Computed values

compound & space group & theory & result \\
\hline
Sr3AgN & Pm-3m & r²SCAN+rVV10 & unscreened Drude plasma energy 3.32 eV; lowest plasmon energy ħω_pl 4.35 eV; spectral width of the transmission window above the plasmon 0.00 eV; percentage of solar radiation absorbed by an opaque slab 56 %; fraction of daylight transmitted by a 10-nm-thick film 64 %; average interband dielectric loss factor ε″ over the 800–2500 nm band 7.9 \\
Ba-Sr-Ca compound BaSrCa4 & No. 216 & DFT (r2SCAN) & unscreened Drude plasma energy 0.99 eV; lowest plasmon energy ħω_pl 3.68 eV; spectral width of the transmission window above the plasmon 0.00 eV; Q_LSP (−ε′/ε″) at 633 nm 1.4; percentage of solar radiation absorbed by an opaque slab 31 %; fraction of daylight transmitted by a 10-nm-thick film 61 % \\
rock salt americium nitride & - & DFT (r2SCAN) & unscreened Drude plasma energy 3.63 eV; percentage of solar radiation absorbed by an opaque slab 63 %; fraction of daylight transmitted by a 10-nm-thick film 65 %; average interband dielectric loss factor ε″ over the 800–2500 nm band 8.7 \\
Pt-Ga compound Pt3Ga2 & No. 194 & DFT (r2SCAN) & unscreened Drude plasma energy 2.45 eV; smallest principal value of unscreened ħω_p 2.37 eV; lowest plasmon energy ħω_pl 13.18 eV; percentage of solar radiation absorbed by an opaque slab 44 %; fraction of daylight transmitted by a 10-nm-thick film 18 %; hyperbolic bandwidth 0.00 eV \\
yttrium platinum boride (Y2Pt6B) & No. 164 & DFT (r2SCAN) & unscreened Drude plasma energy 3.48 eV; smallest principal value of unscreened ħω_p 2.54 eV; lowest plasmon energy ħω_pl 12.64 eV; interband absorption edge 0.32 eV; percentage of solar radiation absorbed by an opaque slab 46 %; fraction of daylight transmitted by a 10-nm-thick film 22 % \\
Hf-Ta-Ni compound Hf2TaNi9 & No. 123 & DFT (r2SCAN) & unscreened Drude plasma energy 2.12 eV; smallest principal value of unscreened ħω_p 1.74 eV; lowest plasmon energy ħω_pl 16.14 eV; percentage of solar radiation absorbed by an opaque slab 42 %; fraction of daylight transmitted by a 10-nm-thick film 10 %; hyperbolic bandwidth 0.00 eV \\
La-Mg-Sn compound LaMgSn & No. 194 & DFT (r2SCAN) & unscreened Drude plasma energy 1.80 eV; smallest principal value of unscreened ħω_p 1.42 eV; lowest plasmon energy ħω_pl 12.16 eV; interband absorption edge 0.47 eV; percentage of solar radiation absorbed by an opaque slab 50 %; fraction of daylight transmitted by a 10-nm-thick film 27 % \\
vanadium chromium germanide (V2Cr3Ge) & No. 194 & DFT (r2SCAN) & unscreened Drude plasma energy 2.51 eV; lowest plasmon energy ħω_pl 21.00 eV; percentage of solar radiation absorbed by an opaque slab 37 %; fraction of daylight transmitted by a 10-nm-thick film 13 %; hyperbolic bandwidth 0.00 eV; average interband dielectric loss factor ε″ over the 800–2500 nm band 56 \\